Calculated properties

According to HSE06, BaAl4SeS6 (P1) (middle pair) (remark: doubtful: the reference from which the result counts may be unsound) has a pair interaction energy E_int (negative values indicate attraction) of -0.042 eV.
According to r2SCAN+SOC, Ta5MoIr6 (Cm) (middle pair) (remark: doubtful: it includes the strain energy of another functional's geometry) has a pair interaction energy E_int (negative values indicate attraction) of 0.060 eV.
At the HSE06 level, ZnIn6P5As2 (C2) (middle pair) (remark: doubtful: it includes the strain energy of another functional's geometry) shows a pair interaction energy E_int (negative values indicate attraction) of 0.016 eV.
According to MACE-MPA-0 (machine-learned potential), LuGaB2O5N (P1) (close pair) has a pair interaction energy E_int (negative values indicate attraction) of 0.409 eV.
According to PET-OMAD-S (machine-learned potential), CaNb11Au4 (Cc) (far pair) has a pair interaction energy E_int (negative values indicate attraction) of -0.039 eV.
At the HSE12 level, Be3Cd12As2Se13 (P1) (close pair) (remark: doubtful: it includes the strain energy of another functional's geometry) shows a pair interaction energy E_int (negative values indicate attraction) of -1.319 eV.
At the HSE06 level, LaTi7Ni4 (Imm2) (far pair) (remark: doubtful: it includes the strain energy of another functional's geometry) shows a pair interaction energy E_int (negative values indicate attraction) of -1.136 eV.
At the CHGNet 0.3.0 (machine-learned potential) level, VAu7Cu8 (I4/mmm) (middle pair) shows a pair interaction energy E_int (negative values indicate attraction) of -0.050 eV.
At the HSE06 level, TiV13Co2 (Cm) (close pair) (remark: doubtful: it includes the strain energy of another functional's geometry) shows a pair interaction energy E_int (negative values indicate attraction) of -0.775 eV.
At the MACE-MPA-0+D3(BJ) (machine-learned potential) level, Bi3Sb9Se10Cl2Te6 (P1) (middle pair) shows a pair interaction energy E_int (negative values indicate attraction) of 0.087 eV.
At the WC level, Ga6Al2P2SiSb5 (P1) (close pair) (remark: doubtful: it includes the strain energy of another functional's geometry) shows a pair interaction energy E_int (negative values indicate attraction) of 0.174 eV.
According to r2SCANh, Na4Ca2Ge2ICl11 (P1) (far pair) (remark: doubtful: it includes the strain energy of another functional's geometry) has a pair interaction energy E_int (negative values indicate attraction) of 0.138 eV.
At the PBEsol level, Ca3Mg3Pd5AuGa6 (P31m) (middle pair) (remark: doubtful) shows a pair interaction energy E_int (negative values indicate attraction) of 0.065 eV.
At the LDA level, InAlGa6Sb8 (Fmm2) (far pair) (remark: doubtful: it includes the strain energy of another functional's geometry) shows a pair interaction energy E_int (negative values indicate attraction) of 0.000 eV.
At the HSE06 level, Mg12CSe11 (R3) (far pair) (remark: doubtful: it includes the strain energy of another functional's geometry) shows a pair interaction energy E_int (negative values indicate attraction) of -0.236 eV.
According to r2SCAN, ZrSn3S5BrTe2 (P1) (middle pair) (remark: doubtful: the reference from which the result counts may be unsound) has a pair interaction energy E_int (negative values indicate attraction) of -0.294 eV.
According to MACE-MPA-0 (machine-learned potential), CrFe8Ge3 (P-1) (middle pair) (remark: doubtful: the cell, or its vacuum, may be too small for this result) has a pair interaction energy E_int (negative values indicate attraction) of -0.045 eV.
According to HSE06, Hf9Zr13Ta2N24 (P3) (far pair) (remark: doubtful: it includes the strain energy of another functional's geometry) has a pair interaction energy E_int (negative values indicate attraction) of -0.009 eV.
At the r2SCAN+rVV10 level, Sn3Bi12S19Cl2 (Cm) (middle pair) (remark: doubtful) shows a pair interaction energy E_int (negative values indicate attraction) of 0.554 eV.
At the r2SCAN level, ScAg3As2O7N (P1) (middle pair) (remark: doubtful: the reference from which the result counts may be unsound) shows a pair interaction energy E_int (negative values indicate attraction) of -0.467 eV.
At the SevenNet-l3i5 (machine-learned potential) level, Ag4Cu4PO5 (C2) (close pair) shows a pair interaction energy E_int (negative values indicate attraction) of -1.591 eV.
At the HSE06 level, Ti15Te10Br2 (Cm) (close pair) (remark: doubtful: it includes the strain energy of another functional's geometry) shows a pair interaction energy E_int (negative values indicate attraction) of -0.023 eV.
At the PET-MAD-S 1.6 (machine-learned potential) level, Sc2Cu2Hf2AsS7 (Pmc2_1) (far pair) (remark: doubtful: the cell, or its vacuum, may be too small for this result) shows a pair interaction energy E_int (negative values indicate attraction) of 0.031 eV.
At the HSE06 level, Hf2Zr6AsP7 (Fmm2) (close pair) (remark: doubtful: it includes the strain energy of another functional's geometry) shows a pair interaction energy E_int (negative values indicate attraction) of -0.028 eV.
According to PET-OMat-S (machine-learned potential), Co16Ni2P9 (P1) (far pair) (remark: doubtful) has a pair interaction energy E_int (negative values indicate attraction) of 0.003 eV.
At the r2SCAN level, Zr13V2Ni12Al3 (Pm) (far pair) (remark: doubtful: it includes the strain energy of another functional's geometry) shows a pair interaction energy E_int (negative values indicate attraction) of 0.372 eV.
At the PBEsol level, Mn4LiCo7Si4 (Fd-3m) (far pair) (remark: doubtful) shows a pair interaction energy E_int (negative values indicate attraction) of -0.008 eV.
At the r2SCAN level, Hf9Zr3N5F (P1) (far pair) (remark: doubtful: the reference from which the result counts may be unsound) shows a pair interaction energy E_int (negative values indicate attraction) of 0.013 eV.
At the r2SCAN level, Li5C9PO10 (Cm) (far pair) shows a pair interaction energy E_int (negative values indicate attraction) of -2.475 eV.
At the PET-OMat-S (machine-learned potential) level, TaPd11Sn4 (Amm2) (close pair) shows a pair interaction energy E_int (negative values indicate attraction) of 0.070 eV.
At the PBEsol level, Ir6Cu6Al11Ga (Cm) (far pair) (remark: doubtful: the cells may differ in a second way, such as a distortion that only some of them made, so their differences needn't come from the stated change) shows a pair interaction energy E_int (negative values indicate attraction) of 0.008 eV.
According to optB88-vdW, Ge7SbSSe6Te (P1) (close pair) (remark: doubtful: it includes the strain energy of another functional's geometry) has a pair interaction energy E_int (negative values indicate attraction) of -0.320 eV.